Formula & Case & Method & Remark & Result \\
\hline
amorphous Si2N2O surface terminated with 1.7 NH2, 3.4 OH and 3.4 NH groups per nm² & reaction O-H* + Ru(EtCp)2 → O-Ru(EtCp)* + EtCpH (Ru(EtCp)2 = bis(ethylcyclopentadienyl)ruthenium), 1.18 nm² surface unit cell & ωB97M-V//r2SCAN+rVV10 & r2SCAN+rVV10 missed its lab check on barriers; its edge-sharing tetrahedra may be unusually reactive; one patch of a glass that a learned potential made; the slab has a lower form & barrier height measured from the adsorbed state 2.50 eV; saddle-point energy relative to the isolated reactants 1.44 eV \\
hydrogen-passivated Si(100)-2×1 surface with one hydrogen atom on each dimer atom & etch step (*O)(*Si)(*SiH)SiF + HF(g) + H2O(g) → (*Si)(*SiH)SiF2···*OH + H2O(g) (HF adding across the Si-O back bond, with H2O as the proton's relay; O inserted in one of its back bonds), 1.18 nm² supercell & HSE06-D3(BJ)//r2SCAN+rVV10 with a CCSD(T) cluster correction & r2SCAN+rVV10 missed its lab check on barriers & barrier height ΔE‡ above the adsorbed pre-reaction complex 0.90 eV; ΔE_TS vs. isolated reactants 0.14 eV; backward barrier from the surface-bound products 0.24 eV \\
otherwise clean GaN(10-10), with one In atom in the nearest like top site that isn't bonded to the site & reaction H* + H* → H2(g) (recombinative desorption) at two bonded surface atoms (Ga-H and N-H), surface cell area 1.32 nm² & RPBE//r2SCAN+rVV10 & r2SCAN+rVV10 missed its lab check on barriers & E_a 2.40 eV; backward barrier from the adsorbed products 0.79 eV \\
adsorbate-free AlN(11-20) & reaction SiH4(g) → SiH3* + H* (dissociative adsorption; SiH3 goes to the N atom and H to the Al atom) at two bonded surface atoms (bare Al and bare N), surface cell area 1.07 nm² & r2SCAN+rVV10 & this method missed its lab check on barriers & ΔE‡ (from the adsorbed state) 0.07 eV; energy of the transition state above the separated reactants -0.82 eV; reverse activation energy 0.94 eV \\
clean TiN(100) surface & reaction SiMe3(NEt2) → C7H18NSi* + H* (by C-H scission, with the H going to the surface's N; SiMe3(NEt2) = (diethylamino)trimethylsilane), 1.16 nm² surface unit cell & r2SCAN+rVV10 & this method missed its lab check on barriers & barrier height measured from the adsorbed state 1.15 eV; saddle-point energy relative to the isolated reactants 0.14 eV \\
Mo(110) with its terrace covered by 0.9 F per nm² & etch step *Mo + *F → MoF(g) (the Mo is an adatom, and takes F from the terrace), surface unit cell of 1.12 nm² & rev-vdW-DF2//r2SCAN+rVV10 & not checked against measurements; a higher saddle may lie on the way & E_a 0.41 eV; backward barrier from the adsorbed product state 0.28 eV \\
methylated a-SiO2 slab modeling SiOCH, bearing 2.8 Si-CH3 groups and 1.4 OH groups per nm² & reaction Hacac → acac* + H* (by O-H scission, opening one of the surface's Si-O bonds; Hacac = acetylacetone (enol)), 1.45 nm² surface unit cell & rev-vdW-DF2//r2SCAN+rVV10 & r2SCAN+rVV10 missed its lab check on barriers; a lower path may exist; one patch of a glass that a learned potential made; the slab may have a lower form & barrier height measured from the adsorbed state 1.68 eV; saddle-point energy relative to the isolated reactants 0.89 eV \\
organosilicate glass (SiCOH) with one methyl group to each Si (modelled as Si22C22O33H66) & reaction Si-O + NH3 → Si-NH2 + H-O of one molecule with one Si-O bond, at one 1.63 Å bond picked for a low transition state, with the attacked Si bonded to 3 O and 1 C, and the leaving O to 2 Si at an angle of 140° to the bond & PBE0-D3(BJ) on r2SCAN+rVV10 geometries & barely checked against measurements; the glass is a bond-switching model; other bonds change too; probably about 0.2 eV too low, to judge by coupled cluster on molecules & transition-state energy above the molecule's lowest state beside the bond 0.92 eV \\
amorphous MoO3 with 4.1 OH per nm² (a model of molybdenum's native oxide) & reaction HfCl4 → HfCl3* + Cl*, 1.46 nm² cell & ωB97M-V//r2SCAN+rVV10 & r2SCAN+rVV10 missed its lab check on barriers; from a constrained structure, not a true saddle; one patch of a glass that a learned potential made & barrier height measured from the adsorbed state 0.65 eV; saddle-point energy relative to the isolated reactants -0.46 eV \\
clean W(110) surface & reaction HfCp(OMe)3 → Hf(OMe)3* + C5H5* (HfCp(OMe)3 = (cyclopentadienyl)trimethoxohafnium), 1.13 nm² surface unit cell & RPBE//r2SCAN+rVV10 & r2SCAN+rVV10 missed its lab check on barriers & barrier height measured from the adsorbed state 1.37 eV; saddle-point energy relative to the isolated reactants 0.57 eV \\
amorphous Ta2O5 with 4.7×10¹⁴ OH/cm² & reaction O-H* + Ru(EtCp)(dmpd) → O-Ru(dmpd)* + EtCpH (Ru(EtCp)(dmpd) = (2,4-dimethylpentadienyl)(ethylcyclopentadienyl)ruthenium), 1.27 nm² surface unit cell & ωB97M-V//r2SCAN+rVV10 & r2SCAN+rVV10 missed its lab check on barriers; one patch of a glass that a learned potential made; the saddle may be that of another motion; the slab has a lower form & barrier height measured from the adsorbed state 1.72 eV; saddle-point energy relative to the isolated reactants 0.15 eV \\
otherwise clean Ge(001)-2×1 with in-plane strain ε∥ = +1.5% & reaction BH2* → BH* + H* (decomposition of an adsorbed fragment; the group's H moves to a surface Ge atom that is three or more bonds from its site, and its B atom bonds to a surface Ge atom that is bonded to its site) at the two atoms of one dimer (Ge-BH2 and Ge-H), surface cell area 2.64 nm² & r2SCAN+rVV10 & this method missed its lab check on barriers; the surface rearranged as it relaxed & E_a 1.72 eV; reverse activation energy 1.22 eV \\